Computed values

crystal; space group; system; theory; remark; result
Bi5SbSe9; -; sheet; r²SCAN+D4; -; calculated smallest direct gap 1.222 eV
C3 Nb1 W2; P-6m2; ordered, space group P3m1, 33% unlike pairs; r²SCAN; doubtful: the cells may differ in a second way, such as a distortion that only some of them made, so their differences needn't come from the stated change; energy relative to the P3m1 order with 17% unlike pairs -420.7 meV/atom
CrB4 (chromium tetraboride); Immm; under biaxial strain of +2% in the (010) plane; optB86b-vdW; -; density of states within about 0.2 eV of the Fermi level 0.116 states/eV per atom
MgCdZn2S4; Pm; -; PBE0@PBE; -; calculated smallest direct gap 3.869 eV